Computed values

When the etch step (*O)2SiF2 + Cl(g) → (*O)SiClF2 + *O• (Cl• breaking the Si-O back bond, from the Si side; once the site has reacted with 1 HF) on crystalline SiO₂ in the α-cristobalite form, (101) face, with 4.9 F atoms/nm² (1.63 nm² surface cell) is calculated with r²SCAN+rVV10 (remark: this method missed its lab check on barriers; semilocal DFT tends to lower or remove radicals' barriers), the activation energy from the adsorbed state is 1.46 eV, the activation barrier in the reverse direction is 0.36 eV and the overall energy barrier (largest energy rise from any state to any later state) is 1.46 eV. We ran harmonic transition-state theory on RPBE//rev-vdW-DF2 on Rh(acac)3* ⟶ Rh(CH₃C(O)CHC(CH₂)O)(acac)2* + H* over Rh(211) at a precoverage of 0.6 CH₃ nm⁻² (1.78 nm² cell, acac: acetylacetonate) (remark: may be too fast, as any rise to the separated fragments isn't counted) and found that its lg(k_fwd/s⁻¹) at 200 °C is -0.4, its lg(k_fwd/s⁻¹) at 300 °C is 1.6 and its lg(k_fwd/s⁻¹) at 400 °C is 3.1. When Mo substituting for Si at the coincidence interface of tetragonal MoSi2(110) with O-terminated α-quartz SiO2(0001) (substituting on the most compressed Si site, one antisite atom per 1.59 nm², matched at 9:7 surface cells, rotated by 19°, SiO2 strained by 4.4% and 4%) is calculated with r2SCAN meta-GGA (remark: not checked against measurements; an idealized interface, with no sites tried inside the SiO2; the partner has distorted), the solute segregation energy, referenced to a substitutional site in bulk MoSi₂ (negative values favour segregation) is -1.25 eV. We ran optB88-vdW//rev-vdW-DF2 on Al(N(CH₃)₂)* + H* → Al* + HN(CH₃)₂* on Al/Ru-terminated RuAl(110) (remark: this method puts whole depositions too far uphill) and found that its reaction energy with each species adsorbed separately is 0.37 eV. We ran DFT-LDA on antipolar o-Hf₀.₅Zr₀.₅O₂ (Pbca) with 6.25% of cation sites occupied by Mg and 6.25% by W (unstressed, disorder represented by a single Hf₁₄Zr₁₄Mg₂W₂O₆₄ quasirandom cell) (remark: not checked against measurements) and found that its relative energy (polar Pca2_1 phase = 0) is -10.9 meV per formula unit. When an In-vacancy complex (Va_Ge–In_Ge) in Ge (at the measured lattice, charge -2, spin 1/2, about C2h symmetry, nucleus: In with 6 Ge at 2.83 to 2.86 Å, part of the defect, 2.85 Å from the atom with the most spin) is calculated with PBEsol on HSE06 geometries (remark: probably depends on the cell's size; sensitive to the k-mesh; the isotropic part lacks core polarization), the isotropic hyperfine coupling constant a_iso for ¹¹⁵In is -83.8 MHz and the axial hyperfine parameter b for indium-115 (with A∥ = a + 2b) is -1.52 MHz. We ran rev-vdW-DF2 on r²SCAN+rVV10 geometries on one Cl atom on free-standing monolayer h-BN with a four-atom hole (one N and its three neighbours) whose 6 rim atoms each carry one H (remark: barely checked against measurements) and found that its energy released on binding the free atom at its most stable site is 1.03 eV, its deepest-site binding energy relative to ½ Cl₂ (negative if favourable) is 0.38 eV and its energy relative to an adatom on the pristine sheet, at its deepest site is -0.29 eV. When SiH₃SiH₂ adsorbed on the Ru/Si-terminated (110) facet of RuSi with CsCl-type structure at an Si precoverage of 14.4 per nm² (surface cell area 0.97 nm²) is calculated with RPBE//rev-vdW-DF2 (remark: the same calculation in rev-vdW-DF2 missed its lab check on clean surfaces; the surface itself rearranges; a bond is so stretched that an adsorbate may be little more than its pieces; an adsorbed state may be short-lived; the clean surface was searched harder than the layer), the adsorption energy penalty vs. the clean surface (positive = weaker binding) is 1.49 eV. We ran r2SCAN meta-GGA on an O atom (bonded to 2 In and 2 Zn; 3.90 Å from the defect) at interstitial H (charge -1; as a hydroxyl; nearest metals In at 2.6 Å, Zn at 2.6 Å, In at 2.6 Å, In at 2.9 Å and Zn at 2.9 Å) in a-InZnO (In:Zn = 1:1) (remark: not checked against measurements; a learned potential made the glass; metals trap two of the electrons, and in HSE06 such forms are almost never as stable as charge +1; includes a lasting rearrangement of the glass; without the cell's charged background, about 0.2 eV higher per unit of positive charge; with the core hole its sign may differ) and found that its initial-state chemical shift of the O 1s binding energy from its mean in the defect-free film is 0.15 eV and its ΔEB(O 1s, initial state) with respect to the same site in the defect-free cell is 0.09 eV. When the gas-phase dissociative electron attachment e⁻ + PtCl2(cod) → PtCl(cod)⁻ (rearranged) + Cl (cod: 1,5-cyclooctadiene) is calculated with B2GP-PLYP-D3(BJ)//ωB97X-D3(BJ) (remark: not checked against measurements), the 0 K thermochemical threshold energy is 1.80 eV. We ran LAK with a full core hole on r²SCAN geometries on an O atom (neighbours In at 2.08 Å (which has 4 O), In at 2.09 Å (5 O), In at 2.13 Å (3 O); 2.43 Å from the defect) at an O vacancy (charge 0; the missing O was bonded to 2 In and 1 Ga; nearest metals In at 1.5 Å, Ga at 1.7 Å, Zn at 2.5 Å, In at 2.7 Å and Ga at 3.0 Å) in low-density amorphous InGaZnO₄ (4.75 g/cm³) (remark: such values missed their lab check; a learned potential made the glass; includes a lasting rearrangement of the glass) and found that its shift in the O K-edge absorption threshold with respect to the same atom without the defect is 0.08 eV and its O K-edge XAS centroid shift vs. the same atom in the defect-free structure is -0.29 eV. We ran RPBE on rescaled r²SCAN geometries on a free-standing 0.68 nm thick (11-20) film of Ru (P63/mmc) (5 atomic layers, with 5 F atoms/nm² adsorbed in an ordered layer on the top face, 300 K, current along [1-100]) (remark: not checked against measurements; functionals differ widely on its moments) and found that its ballistic conductance per unit width for a Fermi level shift of -0.2 eV is 5.88 G₀/nm, its ballistic conductance per unit width for a Fermi level shift of -0.1 eV is 5.89 G₀/nm, its ballistic conductance per unit width for a Fermi level shift of +0.1 eV is 5.78 G₀/nm and its ballistic conductance per unit width for a Fermi level shift of +0.2 eV is 5.54 G₀/nm.